HfO2(-111) (monoclinic, clean surface), C atom (in C4H12HfN2; bonded to 3 H and N; one of 4 alike) of the adsorbed product of the step Hf(NMe2)3* → Hf(NMe2)2* + NMe2* (earlier: Hf(NMe2)4 dissociates at its bond to NMe2), coverage 0.76 per nm² / r2SCAN on r2SCAN+rVV10 geometries (remark: the product may have lower forms) / Bader charge of C (ground state) 0.26 e / Bader charge of C (with the core hole, counting its charge) -0.82 e / adsorbate's gain of Bader electrons with the core hole (which overstates the charge transfer) 0.18 / range of the initial-state C 1s shifts over the like atoms (highest less lowest) 0.08 eV